RbPbRhF6 in F-43m by DFT (LDA) → theoretical band gap 1.8 eV
AlZnHf2 in Pmmm by HISS+SOC → density of states within about 0.2 eV of the Fermi level 0.590 states/eV per atom, mean Fermi velocity 3.665 10⁵ m/s
Cd2Pb3Sn3S8 in Pmm2, +1.5% uniaxial strain along [100] by r2SCAN0 → theoretical band gap 0.8 eV
PrPtPdIn in P63mc by DFT (PBEsol) → volume 20 Å³/atom
Pd8Sn3 in C2/m, +1.5% uniaxial strain along [100] by DFT (PBEsol) (remark: doubtful: the average over energy may be far from the value at the Fermi level itself, and can even change the other way) → density of states within about 0.4 eV of the Fermi level 0.446 states/eV per atom
BeP2 in P21/c, under 2.5 GPa by PBEsol0 → theoretical band gap 2.4 eV
LiPt3Sr2As4 in P-4m2 by mBEEF (remark: doubtful: it includes the strain energy of another functional's geometry) → formation energy -1.0 eV/atom
Ba7Sb3N2 in I4/mmm by DFT (PBEsol) → volume 34 Å³/atom
Hf2TaB6 in P6/mmm by PET-MAD-S 1.6 (machine-learned potential) → lowest optical phonon at the zone centre (negative if imaginary) 169.3 cm⁻¹
Au7Ta5 in C2/m by PBEsol+SOC → density of states within about 0.4 eV of the Fermi level 0.715 states/eV per atom
NiMnGe in P63/mmc by hybrid DFT (HSE06) (remark: doubtful: it includes the strain energy of another functional's geometry) → formation energy -0.2 eV/atom
RhAuSe2 in P63/mmc by N12 → volume 22 Å³/atom
V2SnHf2Te10 in P-3m1 by PBEsol+DMFT → largest lasting moment of a d shell in the paramagnet 2.527 μB, largest instantaneous moment of a d shell 2.949 μB
PdSnSe4 in P21/c by r2SCAN+rVV10 → formation energy -0.2 eV/atom
CoNi3Si4 in R3 by hybrid DFT (HSE06) → theoretical band gap 0.0 eV
BiInTa6 in Pm-3 by PET-MAD-S 1.6 (machine-learned potential) (remark: doubtful: the cell is unstable against strain in DFT) → bulk modulus 161 GPa